## Ag3SbTe4 in C2/m, Po substituting for Te (next to 4 Ag and 2 Sb), 1 in 12
DFT (PBEsol) results
substitution energy: 0.2 eV

## HfTiPt2Se8 in No. 5, neutral hafnium on the platinum site (site 2 of 2), 36-site supercell
r2SCAN+D3(BJ) results
mean outward shift of the defect site's first shell of neighbours: 0.124 Å
largest shift of a host atom: 0.286 Å

## Sr2Pt3PdAl4 in P-4m2, neutral Sr vacancy, 30-atom cell
r2SCAN meta-GGA results
mean outward shift of the defect site's first shell of neighbours: -0.037 Å
largest shift of a host atom: 0.113 Å

## KAsSeO6 (11-20) in No. 149, 7.3 Å thick film
MS-B86bl results
calculated smallest direct gap: 2.886 eV